Simulation summary

amorphous In-Ga mixed oxide with a molar In-to-Ga ratio of 1:2, In atom (neighbours O at 2.05, 2.12, 2.18, 2.21, 2.30 and 2.55 Å; nearest metal Ga at 3.15 Å; 5.31 Å from the defect) at an O vacancy holding one H (charge 0; as H on metal; the missing O was bonded to 1 In and 3 Ga; nearest metals Ga at 2.1 Å, In at 2.1 Å, Ga at 2.3 Å, Ga at 2.4 Å and Ga at 3.3 Å)
functional: HSE06 on r²SCAN geometries
remark: not checked against measurements; a learned potential made the glass; this method's Ga and In couplings were 30 to 70% too small in two measured radicals; the isotropic part lacks core polarization; this form is never the stable one in HSE06
isotropic ¹¹⁵In hyperfine coupling: 24.6 MHz
principal ¹¹⁵In hyperfine value (smallest in size): 23.4 MHz
principal ¹¹⁵In hyperfine value (middle in size): 23.6 MHz
principal ¹¹⁵In hyperfine value (largest in size): 26.7 MHz

wurtzite AlN co-doped with Be (12.5% of cation sites) and Sn (12.5% of cation sites), stress-free, one quasi-random Al36Be6Sn6N48 cell
functional: r²SCAN+rVV10
remark: this method missed its lab check
optical permittivity perpendicular to c: 4.63
optical permittivity along c: 4.88

am-InGaZnO₄, O atom (of a hydroxyl; neighbours Zn at 1.93 Å (which has 4 O), In at 2.13 Å (6 O), Zn at 2.17 Å (5 O); H at 0.979 Å; 0.98 Å from the defect) at interstitial H (charge +1; as a hydroxyl; nearest metals Zn at 2.2 Å, Zn at 2.4 Å, In at 2.5 Å, Ga at 2.7 Å and Ga at 2.8 Å)
functional: r²SCAN ΔSCF
remark: a learned potential made the glass; without the cell's charged background, about 0.2 eV higher per unit of positive charge
core-level O 1s binding-energy shift (relative to its element's mean in the defect-free film): 1.57 eV

gaseous GaC5H15N2 in the saturated vapor over solid Ga2(NMe2)4(Me)2, molecular crystal, space group P21/c, 4 formula units per primitive cell, an ordered model of a disordered crystal
functional: r²SCAN-D4//rev-vdW-DF2
remark: the same calculation in rev-vdW-DF2 missed its lab check on differences between like compounds; melting and decomposition are ignored; this method overstates metal-organics' vapor pressures, on average over tenfold
mole fraction (at the temperature where the vapor pressure is 1 Torr): 8.9e-07

amorphous In-Ga-Zn oxide (In:Ga:Zn = 1:1:2), O atom (bonded to 1 Ga and 2 Zn; 3.05 Å from the defect) at an O vacancy holding two H (charge 0; as two H on metals; the missing O was bonded to 2 In and 2 Zn; nearest metals Zn at 1.8 Å, In at 2.2 Å, In at 2.4 Å, Zn at 3.0 Å and Ga at 3.4 Å)
functional: r2SCAN meta-GGA
remark: not checked against measurements; a learned potential made the glass; with the core hole its sign may differ
initial-state O 1s binding-energy shift (relative to its element's mean in the defect-free film): 0.20 eV
initial-state O 1s binding-energy shift (relative to the same atom without the defect): 0.22 eV

NiCl2(10-14), top Ni atom (originally bonded to 5 Cl) carrying 1 CH3 (the surface has 1 Cl fewer), 1.44 nm² cell
functional: r²SCAN+rVV10
remark: another spin state is close in energy
Bader charge of the Ni atom: 1.01 e
total Bader charge of the ligands: -0.39 e
outward displacement of the Ni atom: 0.06 Å
length of the Ni atom's shortest bond to the surface: 2.34 Å
number of the Ni atom's remaining bonds to the surface: 4

Ta (Im-3m), in shear on (112) along [11-1], other stresses relaxed
functional: r2SCAN meta-GGA
strain normal to the plane (at 11.4% shear strain): -1.2 %
strain normal to the plane (at 12.2% shear strain): -1.3 %
strain normal to the plane (at 14% shear strain): -1.4 %
strain normal to the plane (at 17.5% shear strain): -1.2 %
strain normal to the plane (at 21% shear strain): -0.5 %
strain normal to the plane (at 24.5% shear strain): 0.6 %

vacancy-compensated Mg-doped Pca2₁ Hf₀.₅Zr₀.₅O₂, Mg on 6.25% of cation sites and vacancies on 3.12% of O sites, stress-free, one quasi-random Hf15Zr15Mg2O62 cell, lowest unconstrained path found for polarization reversal in 32 formula units
functional: GGA-PBEsol
remark: not checked against measurements
switching barrier: 23.9 meV per formula unit

rutile stannic oxide (P4₂/mnm), Ag at the Sn position (AgSn)
functional: HSE06 hybrid DFT
remark: less sure for a partly filled d or f shell; the host's gap may be too narrow
transition level above valence band (+1/0): 0.88 eV
transition level below conduction band (+1/0): 1.98 eV
transition level above valence band (0/-1): 1.41 eV
transition level below conduction band (0/-1): 1.46 eV

the aqueous cleavage of the Si-H bond of SiH-H on an edge of a ten-atom cage cut from silicon and capped with H, as on a (100) face (a cluster model of silicon) by water, 3 further explicit waters, in pure water, direct path with no adduct
functional: r²SCAN-D4/SMD//B3LYP-D4
remark: this method missed its lab check
Gibbs energy barrier at 25 °C (largest rise from the reactants or any minimum reached first): 110.3 kJ/mol
log10 of the Eyring rate per bond in s⁻¹ (25 °C, in pure water): -6.5

isolated neutral K–Fe atom pair, lowest electronic state found, head-on collision, by centre-of-mass energy
functional: scalar-relativistic MP2
remark: not checked against measurements; far from CCSD(T), as second order isn't enough
distance of closest approach (at 10 eV): 1.417 Å
distance of closest approach (at 30 eV): 1.165 Å

a single Mo adatom on W(110) with Pd in a quarter of its top layer
functional: transition-state theory on r²SCAN+rVV10
remark: not checked against measurements; the added element's arrangement is assumed
rate per path of hopping in the easiest direction (25 °C): 4.5e-10 s⁻¹
rate per path of hopping in the easiest direction (100 °C): 1.1e-05 s⁻¹
rate per path of hopping in the easiest direction (250 °C): 1.2 s⁻¹
rate per path of hopping in the easiest direction (400 °C): 690 s⁻¹